We ran DFT-PBEsol on Zn₂KCsSb₂ in P3̄m1 and found that its volume is 32.9 Å³ per atom.